First-principles data

r2SCAN meta-GGA run on SiO2 [Cmc2_1] finished: mean Bader basin volume V_Bader of Si = 2.7 Å3, mean Bader basin volume V_Bader of O = 18.8 Å3
r2SCAN meta-GGA run on Sr2Pt6Ge3 [P-62m] finished: mean Bader basin volume V_Bader of Sr = 16.7 Å3, mean Bader basin volume V_Bader of Pt = 22.1 Å3, mean Bader basin volume V_Bader of Ge = 15.4 Å3
r2SCAN meta-GGA run on YMgGa4 [P-6m2] finished: mean Bader basin volume V_Bader of Y = 16.6 Å3, mean Bader basin volume V_Bader of Mg = 6.5 Å3, mean Bader basin volume V_Bader of Ga = 22.7 Å3
r2SCAN+rVV10 run on TcHBrCl6 [P1] finished: mean Bader basin volume V_Bader of Tc = 12.5 Å3, mean Bader basin volume V_Bader of H = 2.6 Å3, mean Bader basin volume V_Bader of Br = 33.8 Å3, mean Bader basin volume V_Bader of Cl = 28.2 Å3
r2SCAN+U run on SrCu(TeO3)2 [C2/c] finished: mean Bader basin volume V_Bader of Sr = 17.8 Å3, mean Bader basin volume V_Bader of Cu = 10.7 Å3, mean Bader basin volume V_Bader of Te = 18.9 Å3, mean Bader basin volume V_Bader of O = 16.6 Å3
r2SCAN+U run on BaCaCoO4 [P2_1/m] finished: mean Bader basin volume V_Bader of Ba = 24.8 Å3, mean Bader basin volume V_Bader of Ca = 12.1 Å3, mean Bader basin volume V_Bader of Co = 8.6 Å3, mean Bader basin volume V_Bader of O = 16.4 Å3
r2SCAN meta-GGA run on apatite-type Ba5(PO4)3Cl finished: mean Bader basin volume V_Bader of Ba = 24.0 Å3, mean Bader basin volume V_Bader of P = 2.9 Å3, mean Bader basin volume V_Bader of O = 16.3 Å3, mean Bader basin volume V_Bader of Cl = 28.3 Å3
r2SCAN+rVV10 run on 3R graphite (C) finished: mean Bader basin volume V_Bader of C = 8.7 Å3
r2SCAN meta-GGA run on La6Cu5Au [Immm] finished: mean Bader basin volume V_Bader of La = 23.9 Å3, mean Bader basin volume V_Bader of Cu = 24.5 Å3, mean Bader basin volume V_Bader of Au = 31.1 Å3
r2SCAN meta-GGA run on WPt2Ag [P4/mmm] finished: mean Bader basin volume V_Bader of W = 12.8 Å3, mean Bader basin volume V_Bader of Pt = 17.4 Å3, mean Bader basin volume V_Bader of Ag = 15.3 Å3
r2SCAN meta-GGA run on Pd4AuAs [C2/m] finished: mean Bader basin volume V_Bader of Pd = 15.5 Å3, mean Bader basin volume V_Bader of Au = 18.2 Å3, mean Bader basin volume V_Bader of As = 13.9 Å3
r2SCAN meta-GGA run on Pd9PtIn2 [P4/mmm] finished: mean Bader basin volume V_Bader of Pd = 15.7 Å3, mean Bader basin volume V_Bader of Pt = 17.3 Å3, mean Bader basin volume V_Bader of In = 14.3 Å3
r2SCAN meta-GGA run on Li2ZnW2O8 [P-1] finished: mean Bader basin volume V_Bader of Li = 3.0 Å3, mean Bader basin volume V_Bader of Zn = 8.7 Å3, mean Bader basin volume V_Bader of W = 9.0 Å3, mean Bader basin volume V_Bader of O = 12.9 Å3
r2SCAN meta-GGA run on ordered RuSb1.5As0.5 [Pm] finished: mean Bader basin volume V_Bader of Ru = 17.7 Å3, mean Bader basin volume V_Bader of Sb = 22.3 Å3, mean Bader basin volume V_Bader of As = 19.7 Å3
r2SCAN meta-GGA run on TiPt2Cu2 [C2/m] finished: mean Bader basin volume V_Bader of Ti = 9.0 Å3, mean Bader basin volume V_Bader of Pt = 18.5 Å3, mean Bader basin volume V_Bader of Cu = 11.6 Å3
r2SCAN meta-GGA run on La2RhPtIn4 [Amm2] finished: mean Bader basin volume V_Bader of La = 23.1 Å3, mean Bader basin volume V_Bader of Rh = 23.3 Å3, mean Bader basin volume V_Bader of Pt = 26.3 Å3, mean Bader basin volume V_Bader of In = 23.2 Å3
r2SCAN meta-GGA run on Ni3RhSi2 [Pmc2_1] finished: mean Bader basin volume V_Bader of Ni = 11.2 Å3, mean Bader basin volume V_Bader of Rh = 15.2 Å3, mean Bader basin volume V_Bader of Si = 10.0 Å3
r2SCAN meta-GGA run on Li3TaO4 [C2/m] finished: mean Bader basin volume V_Bader of Li = 3.0 Å3, mean Bader basin volume V_Bader of Ta = 8.9 Å3, mean Bader basin volume V_Bader of O = 14.2 Å3
r2SCAN meta-GGA run on Ca4Pd2Zn3 [C2/m] finished: mean Bader basin volume V_Bader of Ca = 17.4 Å3, mean Bader basin volume V_Bader of Pd = 29.9 Å3, mean Bader basin volume V_Bader of Zn = 28.3 Å3
r2SCAN meta-GGA run on Ce2Ni12P7 [P-6] finished: mean Bader basin volume V_Bader of Ce = 17.4 Å3, mean Bader basin volume V_Bader of Ni = 10.6 Å3, mean Bader basin volume V_Bader of P = 14.4 Å3
r2SCAN meta-GGA run on Y6ScAl2 [C2/m] finished: mean Bader basin volume V_Bader of Y = 26.6 Å3, mean Bader basin volume V_Bader of Sc = 17.4 Å3, mean Bader basin volume V_Bader of Al = 36.8 Å3
r2SCAN+rVV10 run on Ag2PbMgCl6 [R3] finished: mean Bader basin volume V_Bader of Ag = 20.0 Å3, mean Bader basin volume V_Bader of Pb = 23.8 Å3, mean Bader basin volume V_Bader of Mg = 5.6 Å3, mean Bader basin volume V_Bader of Cl = 29.1 Å3
r2SCAN meta-GGA run on Ca2Pt4AgSi3 [P-4m2] finished: mean Bader basin volume V_Bader of Ca = 13.0 Å3, mean Bader basin volume V_Bader of Pt = 24.7 Å3, mean Bader basin volume V_Bader of Ag = 17.6 Å3, mean Bader basin volume V_Bader of Si = 13.0 Å3
r2SCAN meta-GGA run on Nb2Te2S [P2_1/m] finished: mean Bader basin volume V_Bader of Nb = 15.2 Å3, mean Bader basin volume V_Bader of Te = 30.4 Å3, mean Bader basin volume V_Bader of S = 24.3 Å3
r2SCAN meta-GGA run on ordered Ba0.625Sr0.375 [Cmmm] finished: mean Bader basin volume V_Bader of Ba = 58.6 Å3, mean Bader basin volume V_Bader of Sr = 65.5 Å3
r2SCAN meta-GGA run on Ca2CrPt4Ge3 [P-4m2] finished: mean Bader basin volume V_Bader of Ca = 13.3 Å3, mean Bader basin volume V_Bader of Cr = 12.5 Å3, mean Bader basin volume V_Bader of Pt = 24.2 Å3, mean Bader basin volume V_Bader of Ge = 16.5 Å3
r2SCAN meta-GGA run on AmZn5 [P6/mmm] finished: mean Bader basin volume V_Bader of Am = 22.6 Å3, mean Bader basin volume V_Bader of Zn = 16.2 Å3
r2SCAN meta-GGA run on Ca3Ta4O12F2 [R-3m] finished: mean Bader basin volume V_Bader of Ca = 12.2 Å3, mean Bader basin volume V_Bader of Ta = 8.9 Å3, mean Bader basin volume V_Bader of O = 14.5 Å3, mean Bader basin volume V_Bader of F = 16.6 Å3
r2SCAN meta-GGA run on Ba3ScIn4 [P4/mmm] finished: mean Bader basin volume V_Bader of Ba = 30.1 Å3, mean Bader basin volume V_Bader of Sc = 14.7 Å3, mean Bader basin volume V_Bader of In = 40.5 Å3
r2SCAN meta-GGA run on ScZr2Co3 [P4/mmm] finished: mean Bader basin volume V_Bader of Sc = 11.1 Å3, mean Bader basin volume V_Bader of Zr = 14.2 Å3, mean Bader basin volume V_Bader of Co = 19.4 Å3
r2SCAN+rVV10 run on Y2Ag3GeTe6 [C2/m] finished: mean Bader basin volume V_Bader of Ag = 21.0 Å3, mean Bader basin volume V_Bader of Y = 16.3 Å3, mean Bader basin volume V_Bader of Ge = 20.1 Å3, mean Bader basin volume V_Bader of Te = 36.2 Å3
r2SCAN meta-GGA run on La3ScO6 [R-3] finished: mean Bader basin volume V_Bader of La = 19.7 Å3, mean Bader basin volume V_Bader of Sc = 8.7 Å3, mean Bader basin volume V_Bader of O = 16.2 Å3